First-principles data

At the r²SCAN level, orthorhombic CaLu2O4 [Cmcm, no. 63] shows a density of 8.084 g/cc, an average nearest-neighbor distance of 2.206 Å, a lattice constant a of 3.232 Å, a unit cell dimension b of 10.74 Å, a cell parameter along the c axis of 10.74 Å and a mean Lu-site bond distance (CN = 6) of 2.238 Å. When CaLu2O4 (CaFe2O4 type, Pnma) is measured, the density is 8.09 g/cm³ (single crystal, X-ray diffraction).

At the GGA-PBEsol level, rhombohedral B7P2As3Sb2 [R3m, no. 160] (remark: doubtful) shows a relative permittivity ε_r (electronic contribution, averaged over directions) of 10.30 and an orientationally averaged refractive index in the long-wavelength limit of 3.209.